monoclinic ZrO2, space group P21/c, with La on 9.38% and V on 9.38% of cation sites, fully relaxed, single Zr26La3V3O64 SQS; DFT-r2SCAN (remark: not checked against measurements); ⟨ε∞⟩ 5.05
Eu-doped m-ZrO2 (P21/c), 6.25 cat% Eu, with 1.56% compensating O vacancies, fully relaxed, single Zr30Eu2O63 SQS; DFT-PBEsol (remark: not checked against measurements); ⟨ε∞⟩ 5.21
monoclinic HfO2, space group P21/c, with Ba on 6.25% and Ta on 12.5% of cation sites, fully relaxed, single Hf26Ta4Ba2O64 SQS; DFT-r2SCAN (remark: not checked against measurements); ⟨ε∞⟩ 4.59
tetragonal (P42/nmc) HfO2 with Al on 3.12% of the cation sites and H on 1.56% of the anion sites, stress-free, one quasi-random Hf31AlO63H cell; DFT-PBEsol (remark: not checked against measurements; the tetragonal cell is distorted, and is tetragonal only on average); ⟨ε∞⟩ 5.07
Ta/N co-substituted tetragonal Hf0.5Zr0.5O2 of space group P42/nmc, with Ta on 12.5% of cation sites and N on 6.25% of anion sites, fully relaxed, single Hf14Zr14Ta4O60N4 SQS; DFT-HSE06 (remark: not checked against measurements; the tetragonal cell is distorted, and is tetragonal only on average); ⟨ε∞⟩ 4.83
P42/nmc tetragonal HfO2, K on 6.25% of cation sites, compensating O vacancies on 4.69% of O sites, fully relaxed, single Hf30K2O61 SQS; r2SCAN+rVV10 (remark: not checked against measurements; the tetragonal cell is distorted, and is tetragonal only on average; the cell is held, and may deform if free); ⟨ε∞⟩ 4.57
tetragonal (P42/nmc) HfO2 co-doped with 6.25 at.% Sc and 6.25 at.% V (cation basis), fully relaxed, single Hf28Sc2V2O64 SQS; DFT-HSE06 (remark: not checked against measurements; the tetragonal cell is distorted, and is tetragonal only on average; the cell is held, and may deform if free); ⟨ε∞⟩ 4.51
tetragonal (P42/nmc) Hf0.5Zr0.5O2 co-doped with 6.25 at.% Ba and 12.5 at.% Nb (cation basis), fully relaxed, single Hf13Zr13Nb4Ba2O64 SQS; DFT-HSE06 (remark: not checked against measurements; the tetragonal cell is distorted, and is tetragonal only on average; the cell is held, and may deform if free); ⟨ε∞⟩ 4.45
tetragonal (P42/nmc) ZrO2 with Zn on 6.25% of the cation sites and W on 6.25% of the cation sites, stress-free, one quasi-random Zr28Zn2W2O64 cell; r2SCAN+rVV10 (remark: not checked against measurements; the tetragonal cell is distorted, and is tetragonal only on average); ⟨ε∞⟩ 5.12
m-Hf0.5Zr0.5O2 (space group P21/c) with substitutional Gd at 6.25% and Ti at 3.12% of cation sites plus charge-compensating vacancies at 1.56% of O sites, fully relaxed, single Zr15Hf14Gd2TiO63 SQS; DFT (LDA) (remark: not checked against measurements); ⟨ε∞⟩ 5.13
monoclinic HfO2, space group P21/c, with Ca on 3.12% and Mo on 3.12% of cation sites, fully relaxed, single Hf30CaMoO64 SQS; DFT-r2SCAN (remark: not checked against measurements); ⟨ε∞⟩ 4.66
monoclinic (P21/c) ZrO2 with Ca on 6.25% of the cation sites and Ta on 12.5% of the cation sites, stress-free, one quasi-random Zr26Ta4Ca2O64 cell; r2SCAN+rVV10 (remark: not checked against measurements); ⟨ε∞⟩ 4.90
polar Pca2₁ phase of HfO2 with 6.25 cat.% La and H on 3.12% of anion sites, fully relaxed, single Hf30La2O62H2 SQS; DFT-PBEsol (remark: not checked against measurements); ⟨ε∞⟩ 5.15
polar Pca2₁ phase of Hf0.25Zr0.75O2 with 6.25 cat.% Al and compensating vacancies on 1.56% of O sites, fully relaxed, single Zr23Hf7Al2O63 SQS; DFT-r2SCAN (remark: not checked against measurements); ⟨ε∞⟩ 4.84
t-phase ZrO2 (P42/nmc) with 12.5 cation % Ce filled layer by layer into adjacent cation planes stacked along [100] of the polar phase, Zr28Ce4O64 supercell, zero stress; r2SCAN+rVV10 (remark: not checked against measurements); ⟨ε∞⟩ 5.35
tetragonal (P42/nmc) ZrO2 co-doped with 6.25 at.% Ba and 12.5 at.% Nb (cation basis), fully relaxed, single Zr26Nb4Ba2O64 SQS; DFT-HSE06 (remark: not checked against measurements; the tetragonal cell is distorted, and is tetragonal only on average; the cell is held, and may deform if free); ⟨ε∞⟩ 4.57
polar orthorhombic (Pca21) HfO2 with Y on 12.5% of the cation sites and compensating vacancies on 3.12% of the O sites, with the dopants filling adjacent cation planes in turn, normal to the polar phase's b axis, Hf28Y4O62 supercell, zero stress; DFT-PBEsol (remark: not checked against measurements); ⟨ε∞⟩ 4.99
Y/Cl co-substituted tetragonal ZrO2 of space group P42/nmc, with Y on 6.25% of cation sites and Cl on 3.12% of anion sites, fully relaxed, single Zr30Y2O62Cl2 SQS; DFT-PBEsol (remark: not checked against measurements; the tetragonal cell is distorted, and is tetragonal only on average); ⟨ε∞⟩ 5.50
polar orthorhombic (Pca21) ZrO2 with Si on 3.12% of the cation sites and Ti on 3.12% of the cation sites, fully relaxed, single Zr30SiTiO64 SQS; r2SCAN+rVV10 (remark: not checked against measurements; the polar phase is strongly distorted); ⟨ε∞⟩ 5.02
tetragonal (P42/nmc) ZrO2 co-doped with 3.12 at.% Ba and 3.12 at.% Mo (cation basis), fully relaxed, single Zr30BaMoO64 SQS; DFT-HSE06 (remark: not checked against measurements); ⟨ε∞⟩ 4.72
ZrO2 in the polar orthorhombic Pca2_1 structure with S substituted on 1.56% of the anion sites, Zr32O63S supercell, zero stress; r2SCAN+rVV10 (remark: not checked against measurements); ⟨ε∞⟩ 5.17
P42/nmc tetragonal HfO2, Li on 6.25% of cation sites, compensating O vacancies on 4.69% of O sites, fully relaxed, single Hf30Li2O61 SQS; DFT-HSE06 (remark: not checked against measurements; the tetragonal cell is distorted, and is tetragonal only on average); ⟨ε∞⟩ 4.27
Hf0.75Zr0.25O2, tetragonal, S.G. P42/nmc, 6.25% of cation sites occupied by Si, fully relaxed, single Hf23Zr7Si2O64 SQS; DFT-PBEsol (remark: not checked against measurements; the tetragonal cell is distorted, and is tetragonal only on average; the cell is held, and may deform if free); ⟨ε∞⟩ 5.14
monoclinic HfO2, space group P21/c, with Si on 6.25% and Sn on 6.25% of cation sites, fully relaxed, single Hf28Si2Sn2O64 SQS; DFT (LDA) (remark: not checked against measurements); ⟨ε∞⟩ 4.89